Computed values

Q: What does r2SCAN+rVV10 give for In2Te3 in #44?
A: The single-axis rms displacement u_rms (In, 298 K) is 0.141 Å and the single-axis rms displacement u_rms (Te, 298 K) is 0.144 Å.

Task: estimate the r2SCAN+rVV10 with HSE06 band edges result for I4/mmm bismuth oxyselenide (103)/P-4m2 Ga2AsP (100) [zincblende (110)].
Answer: CBO (Bi2O2Se relative to Ga2AsP) -1.70 eV

Q: What does r2SCAN+rVV10 with HSE06 band edges give for Fm-3m lead sulfide (100)/P-3m1 Ag2BaS2 (10-11) (remark: this method missed its lab check)?
A: The CBO (PbS relative to Ag2BaS2) is -0.96 eV.

Q: What does r2SCAN with HSE06 band edges give for vanadium on the Hf site in cubic HfV2O7 in #205?
A: The trap depth Ec − Et (-1/-2) is 0.29 eV.

Q: What does r2SCAN with HSE06 band edges give for a Mg atom occupying a Lu lattice site (Mg_{Lu}) in zircon LuVO4?
A: The Huang–Rhys factor S (lower bound, electron capture, q = 0) is 10.6.

Task: estimate the r2SCAN result for Ca5Al2N4 in #64.
Answer: average volume per atom 18 Å³/atom

Task: estimate the r2SCAN+rVV10 shifted to the HSE06 gap result for Zr2I5Cl in Amm2.
Answer: absorption coefficient at 589 nm from direct transitions 18 per μm

Task: estimate the r2SCAN result for Ni3AuP8 in R-3.
Answer: principal EFG component Vzz at the Au site -0.89 ×10²¹ V/m² and quadrupole asymmetry parameter for gold 0.00

Task: estimate the r2SCAN with HSE06 band edges result for a Nb atom occupying a Zr lattice site (Nb_{Zr}) in ZrF4 in #14 (growth conditions giving the lowest defect formation energy).
Answer: formation energy (EF = Eg/2) -1.36 eV

Task: estimate the r2SCAN result for Ni2IrCu in #65.
Answer: principal EFG component Vzz at the Ir site 2.42 ×10²¹ V/m² and quadrupole asymmetry parameter for iridium 0.51

Task: estimate the r2SCAN with spin–orbit coupling result for Fr2AgMoCl6 in #225.
Answer: local orbital moment on Cl for spin quantisation along the c axis 0.002 μB and orbital moment of Cl for a-axis magnetisation 0.002 μB

Task: estimate the r2SCAN+rVV10 result for AgCuGa2Te2Se2 in #5.
Answer: single-axis rms displacement u_rms (Ag, 0 K) 0.052 Å, single-axis rms displacement u_rms (Cu, 0 K) 0.055 Å, single-axis rms displacement u_rms (Ga, 0 K) 0.046 Å, single-axis rms displacement u_rms (Te, 0 K) 0.040 Å and single-axis rms displacement u_rms (Se, 0 K) 0.044 Å

Q: What does HSE06 with spin–orbit coupling give for BaIn2As2 in #10?
A: The intrinsic carrier density at 300 K is 6.7e+12 cm^-3.

Q: What does r2SCAN with HSE06 band edges give for a Rb-on-Li antisite in Rb2Li14Pb3O14 in Immm, orthorhombic (Wyckoff 16o, x = 0.23, y = 0.34, z = 0.13, most favourable growth conditions for forming this defect)?
A: The formation energy (EF = Eg/2) is 2.31 eV.

Q: What does r2SCAN with spin–orbit coupling give for Fe5Ir in #65?
A: The local orbital moment on Ir for spin quantisation along the c axis is 0.066 μB and the orbital moment of Ir for a-axis magnetisation is 0.074 μB.

Task: estimate the HSE06 result for W on the S site (W_{S}) in rhombohedral WS2 (3a site at (0, 0, 0.42)) (remark: further charges may be stable).
Answer: trap level Et − Ev (+1/0) 0.42 eV and trap depth Ec − Et (+1/0) 1.18 eV